the gas-phase protolysis Nb(CH3O)3F2 + CH3OH → Nb(CH3O)4F + HF by ωB97X-D3(BJ) => Nb-F distance (reacting bond in the first reactant) 1.89 Å, Nb-F Mayer bond order (reacting bond in the first reactant) 0.89, Hirshfeld charge on the Nb in the first reactant 1.03 e, H-O distance (reacting bond in the second reactant) 0.96 Å, H-O Mayer bond order (reacting bond in the second reactant) 0.98
post-reaction complex of the ligand exchange NbHF4 + AlH3 → NbH2F3 + AlH2F in the gas phase, spin singlet by ωB97X-D3(BJ) => Nb-F distance (bond that the reaction breaks) 3.91 Å, Nb-F Mayer bond order (bond that the reaction breaks) 0.00, Al-H distance (bond that the reaction breaks) 2.75 Å, Al-H Mayer bond order (bond that the reaction breaks) 0.00, Nb-H distance (bond that the reaction forms) 1.72 Å, Nb-H Mayer bond order (bond that the reaction forms) 0.98